First-principles data

Q: What does PBEsol give for Mo3Co2Ni (P-6m2)?
A: The net magnetic moment μ is 0.1 Bohr magnetons per atom.

Q: What does SevenNet-l3i5 (machine-learned potential) give for Al7P4Sb3 (R3, No. 146)?
A: The polycrystalline shear modulus in the Voigt-Reuss-Hill approximation is 30.64 GPa, the aggregate Young's modulus Y (VRH) is 78.97 GPa, the c11 is 107.4 GPa, the c12 is 42.24 GPa, the c13 is 37.27 GPa and the c33 is 112.1 GPa.

Q: What does BEEF-vdW give for Ta3Ni2 (I4/mmm)?
A: The bulk modulus K is 202 GPa.

Q: What does HSE06 give for Mo5Ru3 (Cmmm)?
A: The enthalpy of formation is 0.2 eV/atom.